DFT results

| crystal | symmetry | method | atomisation energy per atom calculated with AFQMC [eV atom⁻¹] | correlation share of E_coh [%] |
|---|---|---|---|---|
| GaAlO3 | R32 | AFQMC on cohesion (with the RPA's size correction) | 5.68 | 34 |
| O3 Sc1 Y1 | R3c | AFQMC on cohesion (with the RPA's size correction) | 7.17 | 29 |
| O6 Po1 Zn3 | R3 | AFQMC on cohesion (with the RPA's size correction) | 3.53 | 57 |
| BeSnAsP | Cc | AFQMC on cohesion (with the RPA's size correction) | 3.64 | 46 |